pristine cobalt (0001) substrate, surface Co atom (bonded to 9 Co, and to N of the adsorbate; level with the adsorbate-free surface's top heavy atom; one of 2 alike) beside reacted NF3 (split into N (on Co) and 3 × F (on Co)), coverage 1.19 per nm² / r2SCAN+rVV10 (remark: other products may be lower) / shortest bond length Co-Co 2.37 Å / longest bond length Co-Co 2.70 Å / bond length Co-N (to the adsorbate) 1.76 Å